With r2SCAN+rVV10, we obtain for a surface Rh atom (bonded to 9 Rh, and to C of the adsorbate; 0.1 Å above the adsorbate-free surface's top heavy atom; one of 2 alike) beside reacted thiophene (rearranged) on clean Rh(111) (θ = 1.01 nm⁻²) (remark: other products may be lower) a shortest bond length Rh-Rh of 2.63 Å, a longest bond length Rh-Rh of 2.84 Å and a bond length Rh-C (to the adsorbate) of 2.06 Å.